At the DFT (r2SCAN) level, La<sub>3</sub>Mg<sub>4</sub>Lu in P4/mmm (ε<sub>biax</sub> = +1.5% in the (001) plane) shows an ε<sub>⊥</sub> (normal to the (001) plane) of -1.870 %. At the DFT (PBEsol) level, CaCoSn in P4/nmm shows a theoretical E<sub>g</sub> of 0.00 eV. According to DFT (r2SCAN), Ta<sub>5</sub>WCr<sub>4</sub> in P4/mmm has an average volume per atom of 15.1 Å³/atom. At the BEEF-vdW level, BaMnNiAs<sub>2</sub> in I-4m2 (up-up-down spin configuration) shows a DOS within ~0.4 eV of E<sub>F</sub> of 0.670 states/eV per atom, a spin polarisation near the Fermi level of 12.94 % and a maximum atom-resolved spin moment of 3.266 μB. According to DFT (r2SCAN), ZrTaNb in P3m1 (-3.6% biaxial strain in the (0001) plane, other dimensions held) has a DOS within ~0.2 eV of E<sub>F</sub> of 1.171 states/eV per atom, an avg. Fermi velocity v<sub>F</sub> of 3.276 10⁵ m/s, an elastic strain energy of 56.92 meV atom⁻¹ and an average in-plane normal stress (+ tensile, − compressive) of -13.75 GPa. At the DFT (PBEsol) level, Yb<sub>2</sub>O<sub>2</sub>S in P-3m1 (at a pressure of 3 GPa) (remark: 4f levels left out) shows a theoretical direct band gap of 3.138 eV. At the hybrid DFT (HSE06) level, HfZrSn2Se2Te6 in Pm shows a theoretical E<sub>g</sub> of 0.00 eV. According to HSEsol+SOC, NbCr3Al2C2 in P3m1 has a theoretical E<sub>g</sub> of 0.00 eV.